Simulation summary

According to GGA-PBEsol, a kink in a step parallel to the [1-11] direction on the (110) facet of NiAl (space group No. 221) (unreconstructed (10 7 -2) vicinal, kink spacing 11.6 Å, terrace width 8.5 Å, kink with 0.5 excess Al atoms relative to bulk and terraces, averaged over Ni atoms with 12 neighbours within 2.98 Å) has an outward displacement from the bulk position normal to the vicinal surface of 0.03 Å, a mean bond-length relaxation (d − d$_{bulk}$)/d$_{bulk}$ of 0.1 % and a centroid of the occupied d-projected DOS with respect to E$_{F}$ of -2.17 eV.
At the HSE level, O-deficient site (V_O) with added Cl close to the a-Al$_{2}$O$_{3}$/a-SiO$_{2}$ interface (at a depth of 1.2 Å in amorphous Al$_{2}$O$_{3}$ from interface 1) (remark: one site in one model; the glass itself may hold the carrier; includes a wider rearrangement of the stack; this method missed its lab check) shows a thermodynamic transition level ε(+1/-1) relative to the valence band maximum of amorphous Al$_{2}$O$_{3}$ of 4.51 eV.
According to RPBE//r2SCAN+rVV10, monolayer H-terminated Ge(111) (one H per top Ge atom) after uptake of a further 1.6 H atoms per nm² (1.25 nm² supercell) (remark: a rebuilt layer, which a real surface needn't reach; r2SCAN+rVV10 missed its lab check on level shifts) has a shift of the vacuum level from the unmodified surface, relative to the potential deep in the slab of 0.12 eV.
According to r2SCAN+rVV10, the etch step F2(g) → F (on a further Si) + F (on the site's neighbour Ge and a further Ge), with the surface's Ge-Ge parted (the first reaction of F2 near the Si-Ge back bond of (*Ge)2(*GeF)SiF) on Si0.5Ge0.5(100)-(2×1), with one F on each dimer atom (at a site with one Si that starts bonded to F at 1.59, Ge at 2.38, Ge at 2.39 and Ge at 2.46 Å, 1.22 nm² cell) (remark: not checked against measurements; one random arrangement of the alloy) has an energy of adsorption before reaction (negative = favourable) of -0.25 eV and an energy change on forming the product from the separated reactants of -5.38 eV.
At the HSE06 on r2SCAN geometries level, a Zn atom (bonded to 4 O at 1.95 to 2.06 Å) in amorphous In-Zn oxide (In:Zn = 1:2) (defect-free, quenched sample 7) (remark: such values missed their lab check; a learned potential made the glass) shows a ⁶⁷Zn C_Q of 18.1 MHz.
According to harmonic transition-state theory on optB88-vdW//rev-vdW-DF2, the surface reaction HI(ads) → H(ads) + I(ads) on tetragonal WSi$_{2}$(112) (Si-terminated, F precoverage 14.5 nm⁻²) (supercell area of 1.24 nm²) (remark: the same calculation in rev-vdW-DF2 missed its lab check on clean surfaces' barriers; the surface itself rearranges; the layer rearranges into a lower form than its reference; the layer has a lower arrangement that the search missed; counts from the reactant's rearranged layer; the top may be too high, as its layer is in a higher form than the reactant's; may include a further rebuilding of the surface) has a log₁₀ of the forward rate constant k$_{f}$ (s⁻¹) at 200 °C of 5.1, a log₁₀ of the forward rate constant k$_{f}$ (s⁻¹) at 300 °C of 6.2 and a log₁₀ of the forward rate constant k$_{f}$ (s⁻¹) at 400 °C of 7.0.
At the rev-vdW-DF2 level, Al/Ru-terminated RuAl(110) with N at the transition state for inward diffusion (the weakest-bound atom of a 5.3 N atoms/nm² adlayer (4 per cell), others kept on the surface, between its most stable site within 2.15 Å below the surface and that 2.15–4.3 Å deep) shows a maximal host-lattice displacement u$_{max}$ produced jointly by all N atoms in the cell of 0.34 Å and a host-lattice strain energy per cell due to all N atoms of 2.10 eV.
According to GGA-PBEsol, the band of the bend of OH bonded to Si (the lower in wavenumber of 2 such; one mode per cell) at the reacting site after the step O-HfCl3* + tBuOH → O-HfCl2(OtBu)* + HCl (earlier: HfCl4 binds at O-H and loses Cl as HCl) on low-cristobalite SiO$_{2}$(101) (single-silanol coverage: 4.9 nm⁻²) (1.6 nm² surface cell) (remark: not checked against measurements; the product may have lower forms; rough, from few k-points) has a per-cell infrared absorption intensity summed over x and y in the surface plane of 8.8 km/mol.